Formula  Symmetry  System  Method  Remark  Result  observed
Ti2HfO  Cmmm  -  r²SCAN  -  D(E) averaged from about 0.2 eV below to about 0.2 eV above E_F 0.472 states/eV per atom; Fermi-surface average of v_F 3.643 10⁵ m/s  -
indium monosulfide (InS)  R-3m  free-standing 2D crystal, 1 layer  LDA  -  electron band mass 0.22 mₑ  -
Ir2Si  Pnma  (001) facet, 7.6 Å film  r2SCAN+SOC  -  D(E) averaged from about 0.2 eV below to about 0.2 eV above E_F 0.601 states/eV per atom  -
MnTl2SiSe4  I-42m  neutral antisite Tl on the Si sublattice, 32-atom cell, from the pure elements  MACE-MPA-0 (machine-learned potential)  not the ground state  defect formation enthalpy ΔH_f 1.22 eV  -
SrSO2  Aea2  -  LAK  -  formation enthalpy -2.11 eV/atom  -
Cr2ScTe4  C2/m  (001) facet, 12.2 Å film  TASK  -  D(E) averaged from about 0.2 eV below to about 0.2 eV above E_F 0.383 states/eV per atom; spin polarization near E_F 73.16 %; highest spin moment of any atom 3.993 μB  -
rock-salt KCl  Fm-3m  neutral K vacancy, 32-atom cell  HSE06  doubtful: the run may have ended in a false, metastable or unconverged electronic or spin state  calculated largest gap near E_F 4.474 eV  undoped KCl (rock salt, Fm-3m): band gap 8.7 eV (mostly low-temperature values)
SiSSe  P21/c  -  HISS  -  calculated band gap 4.29 eV  -
AgSr2Ge2  C2/m  -  r²SCAN  -  lattice parameter a 11.50 Å; lattice constant b 4.615 Å; length of lattice vector c 11.46 Å; calculated density 5.315 g/cm^3; mean nearest-neighbour (NN) spacing 2.858 Å; ∠(a, c) of the conventional cell 118.3 degrees  -
Y4LaSe5  R-3m  (11-20) facet, 8.1 Å film  HSE06  -  D(E) averaged from about 0.2 eV below to about 0.2 eV above E_F 0.442 states/eV per atom  -
GaNi2Fe4Mn  Amm2  -  PBEsol+DMFT  -  largest screened d-shell local moment in the paramagnetic phase 1.979 μB; largest instantaneous d-shell magnetic moment 2.784 μB; quasiparticle mass enhancement 3.100  -
MoW2Ta2S10  -  neutral antisite Ta on the W sublattice (site 1 of 2) in a sheet, 30-atom cell  HSE06  -  calculated largest gap near E_F 1.353 eV; calculated occupied-unoccupied gap 0.000 eV  -
PbTe  P63/mmc  (11-20) surface, 13.5 Å film  SCAN+rVV10  -  electron affinity (EA) 3.98 eV  PbTe (cubic, Fm-3m): electron affinity 4.6 eV (298 K)
ZnSc3Ca3S8  R-3m  neutral antisite Zn on the Sc sublattice, 60-atom cell  HSE06  doubtful  D(E) averaged from about 0.4 eV below to about 0.4 eV above E_F 0.205 states/eV per atom  -
Pt4ZrHfSc2La2  C222  -  r²SCAN  -  atomic volume 23.0 Å³/atom  -
ordered InP0.5Sb0.5  I-42d  (110) facet, 8.8 Å film  rMS-RPBEl  -  electron affinity (EA) 3.63 eV  -